First-principles data

yttrium gold germanide YAuGe in P6$_{3}$mc, r2SCAN structure; HSE06 hybrid DFT (remark: its Fermi surface is small, so slight doping could change this greatly); ρ₀λ product along a (constant mean free path approximation) 126 ×10⁻¹⁶ Ω m²; ρ₀λ product along c (constant mean free path approximation) 316 ×10⁻¹⁶ Ω m²; constant-mean-free-path ρλ (harmonic mean over the three principal axes) 157 ×10⁻¹⁶ Ω m²
intermetallic La$_{2}$Cu$_{2}$In in P4/mbm, r2SCAN structure; r2SCAN meta-GGA; ρ₀λ product along a (constant mean free path approximation) 21.3 ×10⁻¹⁶ Ω m²; ρ₀λ product along c (constant mean free path approximation) 13.7 ×10⁻¹⁶ Ω m²; constant-mean-free-path ρλ (harmonic mean over the three principal axes) 18.0 ×10⁻¹⁶ Ω m²
ZrCu in P21/m, r2SCAN structure, axes a < b < c; DFT (PBEsol) (remark: the lattice has imaginary phonons at 295 K in one or more functionals); constant-mean-free-path ρλ (harmonic mean over the three principal axes) 15.1 ×10⁻¹⁶ Ω m²
Hf5GaSn3 in P63/mcm, r2SCAN structure; LAK; ρ₀λ product along a (constant mean free path approximation) 28.4 ×10⁻¹⁶ Ω m²; ρ₀λ product along c (constant mean free path approximation) 12.7 ×10⁻¹⁶ Ω m²; constant-mean-free-path ρλ (harmonic mean over the three principal axes) 20.1 ×10⁻¹⁶ Ω m²